At the RPBE//rev-vdW-DF2 level, the reaction Me-amd* → CH3NC(CH3)NCH2* + H* on Ru(10-15) precovered with 23.6 B per nm² (1.35 nm² cell, Me-amd: N,N'-dimethylacetamidinate) (remark: not checked against measurements; the surface itself rearranges; the layer rearranges into a higher form than its reference, and a lower one may exist; the search may have missed a lower arrangement of the layer) shows a reaction energy for separately adsorbed reactants and products of -0.90 eV.
At the RPBE//rev-vdW-DF2 level, the reaction NH3* + F* → NH2* + HF* on Al/Ru-terminated RuAl(110) (remark: not checked against measurements) shows a reaction energy for separately adsorbed reactants and products of 0.92 eV.
According to r2SCAN+rVV10//rev-vdW-DF2, SiH₂Cl₂* ⟶ SiH₂Cl* + Cl* on a 9.2 nm⁻² Cl-precovered, Si-terminated TaSi₂(10-12) surface (1.53 nm² of surface per periodic cell) (remark: not checked against measurements; the surface itself rearranges; the layer rearranges into a lower form than its reference; it may split as it lands; the layer rearranges into a higher form than its reference, and a lower one may exist; an adsorbed state may be short-lived; the layer has a lower arrangement that the search missed; may include a further rebuilding of the surface; the layer is metastable) has a reaction energy for separately adsorbed reactants and products of 1.46 eV.
According to RPBE//rev-vdW-DF2, the reaction CH2C(O)CHC(CH)O* + O* → CH2C(O)CHC(C)O* + OH* on Rh(100) (remark: not checked against measurements) has a reaction energy for separately adsorbed reactants and products of -0.38 eV.
According to r2SCAN+rVV10//rev-vdW-DF2, the reaction Al(CH3CH(CH2)CH3)2(dmap)* → Al(CH3CH(CH2)CH3)2* + dmap* on Al-terminated Ni2Al3(10-11) (dmap: 1-dimethylamino-2-propoxide) (remark: this method puts whole depositions too far uphill) has a reaction energy for separately adsorbed reactants and products of -0.37 eV.
At the rev-vdW-DF2 level, the reaction C2H6* → 2 CH3* on Sc/Si-terminated ScSi(010) (axes c < a < b) (remark: not checked against measurements) shows a reaction energy for separately adsorbed reactants and products of -0.08 eV.
According to RPBE//rev-vdW-DF2, the reaction Ir(cyclo[C(CH2)CHCHCHCH])* → Ir* + cyclo[C(CH2)CHCHCHCH]* on Ir(100) (remark: this method puts whole depositions too far uphill; an adsorbate's ring lies on the surface, and has nearly left its metal) has a reaction energy for separately adsorbed reactants and products of 0.00 eV.
At the RPBE//rev-vdW-DF2 level, the reaction CHNCH* → CHNC* + H* on Pt(111) (remark: not checked against measurements) shows a reaction energy for separately adsorbed reactants and products of 0.30 eV.
According to r2SCAN on r2SCAN+rVV10 geometries, the reaction Si-O + HCl → Si-Cl + H-O of one molecule with one Si-O bond in MgSiO₃ glass (minimum from a search over such bonds) (remark: the same calculation in r2SCAN+rVV10 missed its lab check on reaction energies; a learned potential made the glass; the search is unsure in glasses with a metal) has a product-state energy with the free molecule plus empty glass as the zero of energy (negative = more stable) of 0.48 eV.
According to r2SCAN+rVV10, the reaction As-Se + H2 → As-H + H-Se of one molecule with one As-Se bond in As₂Se₃ glass (for one representative 2.42 Å As–Se bond, attacked As coordinated by 3 Se, leaving Se by 2 As, As–Se–As angle 91°) (remark: this method missed its lab check on reaction energies; a learned potential made the glass; the attacked bond doesn't fully break) has a product-state energy with the free molecule plus empty glass as the zero of energy (negative = more stable) of 1.02 eV.
At the optB88-vdW//rev-vdW-DF2 level, the reaction C2H5* → CH3* + CH2* on Al/Cu-terminated θ-CuAl2(101) (remark: not checked against measurements) shows a reaction energy for separately adsorbed reactants and products of 0.39 eV.
At the rev-vdW-DF2//r2SCAN+rVV10 level, the etch step *InF + *O + HF(g) + HF(g) → *InF-F + *O-H + HF(g) (HF splitting its H-F bond over InF and O, with a second HF as the proton's relay) on fluorinated bixbyite In₂O₃(111) slab with a bridging F surface density of 3.4 nm⁻² (at a site with one In that starts bonded to O at 2.15, O at 2.16, O at 2.20, O at 2.25, O at 2.27 and F at 2.28 Å, 1.78 nm² cell) (remark: not checked against measurements) shows an overall reaction energy (isolated reactants to isolated products) of -0.91 eV.
According to RPBE//rev-vdW-DF2, the reaction MoO(acac)2(OH)* → MoO2(acac)2* + H* on Mo(321) (acac: acetylacetonate) (remark: this method puts whole depositions too far uphill) has a reaction energy for separately adsorbed reactants and products of -0.48 eV.
According to optB88-vdW//rev-vdW-DF2, the reaction SiH3Cl* → SiH2Cl* + H* on Si-terminated IrSi(011) (axes b < a < c) precovered with 8.9 Cl per nm² (1.57 nm² cell) (remark: not checked against measurements; the layer rearranges into a higher form than its reference, and a lower one may exist) has a reaction energy for separately adsorbed reactants and products of -0.83 eV.
According to RPBE//rev-vdW-DF2, the splitting of surface-bound CH₃CH(CH₃)NCHCHNC(CH₃)CH₃ into surface-bound CH₃CH(CH₃)NCHCHNC(CH₂)CH₃ and one hydrogen adatom on the nickel/silicon-terminated (010) face of NiSi (b the shortest axis, c the longest) (remark: not checked against measurements; may include a sideways shift of the top layer, which this method favours) has a reaction energy for separately adsorbed reactants and products of -0.55 eV.
At the RPBE//rev-vdW-DF2 level, the reaction HCHO* → CH2* + O* on Co/Si-terminated CoSi2(110) (remark: not checked against measurements) shows a reaction energy for separately adsorbed reactants and products of -1.25 eV.